Calculated properties

r2SCAN+rVV10//rev-vdW-DF2 gives N2 adsorbed on N-terminated ε-TaN(10-11) (remark: the same calculation in rev-vdW-DF2 missed its lab check) an adsorption energy (negative if bound) of -2.04 eV and a formation energy (against NH3(g) and H2(g)) of -0.05 eV.
r2SCAN+rVV10 predicts that WCl5 adsorbed on Si0.5Ge0.5(100)-(2×1), with one H on each dimer atom (coverage 0.82 per nm², intact) (remark: not checked against measurements; one random arrangement of the alloy) has an adsorption energy (negative if bound) of -0.88 eV.
RPA+rSE@PBEsol//r2SCAN+rVV10 predicts that BCl3 adsorbed on clean Ge(100)-(2×2), primitive cell, buckled dimers (non-dissociative adsorption, θ = 0.78 nm⁻²) (remark: not checked against measurements; partly dissociated, with a bond stretched by over 18%; at best metastable, as a reacted form is lower in r2SCAN+rVV10) has an adsorption energy (negative if bound) of -0.97 eV.
RPBE-D3//r2SCAN+rVV10 gives (3-aminopropyl)triethoxysilane adsorbed on β-Si3N4(0001) with 6.0 NH2 and 6.0 NH per nm² (non-dissociative adsorption, θ = 0.67 nm⁻²) (remark: not checked against measurements) an adsorption energy (negative if bound) of -1.05 eV.
RPBE-D3//r2SCAN+rVV10 gives H2O on anatase TiO2(101) with a fluorinated surface of 5.2 terminal F and 5.2 bridging F per nm² (non-dissociative adsorption, θ = 0.86 nm⁻²) (remark: not checked against measurements) an adsorption energy (negative if bound) of -0.21 eV.
rev-vdW-DF2//r2SCAN+rVV10 predicts that SiH3(NMe2) adsorbed on hydroxylated monoclinic HfO2(-111), with 2.3 terminal OH and 2.3 bridging OH per nm² (coverage 0.76 per nm², intact) (remark: not checked against measurements) has an adsorption energy (negative if bound) of -1.10 eV.
r2SCAN+rVV10//rev-vdW-DF2 predicts that cyclo[CH2CH2CH2CHCH] adsorbed on Rh(211) (remark: the same calculation in rev-vdW-DF2 missed its lab check; the slab's lower magnetic state isn't used) has an adsorption energy (negative if bound) of -2.19 eV and a formation energy (against CH4(g) and H2(g)) of 3.24 eV.
r2SCAN+rVV10 predicts that NH adsorbed on hydroxylated m-ZrO2(-111), 4.5 bridging OH nm⁻² (non-dissociative adsorption, θ = 0.75 nm⁻²) (remark: not checked against measurements) has an adsorption energy (negative if bound) of -2.11 eV.
r2SCAN+rVV10//rev-vdW-DF2 gives cyclo[CH(SiH3)CHCHCHCH]* on Si-terminated TaSi2(10-12) (remark: the same calculation in rev-vdW-DF2 missed its lab check; an adsorbed state has a lower form, perhaps behind a barrier; some starts fell apart, so it may be short-lived) an adsorption energy (negative if bound) of -1.33 eV and a formation energy (against SiH4(g), CH4(g) and H2(g)) of 5.43 eV.
HSE06-D3//r2SCAN+rVV10 gives CF4 on the clean bixbyite In2O3(111) surface (non-dissociative adsorption, θ = 0.56 nm⁻²) (remark: not checked against measurements) an adsorption energy (negative if bound) of -0.23 eV.
r2SCAN+rVV10 predicts that Co(CO)3(NO)(ads) on clean Mo(110) (non-dissociative adsorption, θ = 0.89 nm⁻²) (remark: this method missed its lab check) has an adsorption energy (negative if bound) of -5.94 eV.
r2SCAN+rVV10//rev-vdW-DF2 predicts that POF3_ads on ruthenium (0001) (remark: the same calculation in rev-vdW-DF2 missed its lab check; some starts fell apart, so it may be short-lived) has an adsorption energy (negative if bound) of -1.06 eV and a formation energy (against H2O(g), PH3(g), HF(g) and H2(g)) of -3.10 eV.